Simulation summary

According to DFT (PBE), rhombohedral ordered Sc0.5Al0.5N (R-3m) has a unit-cell edge length a of 3.057 Å, a c lattice constant of 14.82 Å, a density of 4.149 g/cc, an avg. NN distance rNN of 2.128 Å, a smallest first-neighbour distance of nitrogen of 2.100 Å and a longest center-to-vertex distance in the N coordination polyhedron of 2.212 Å.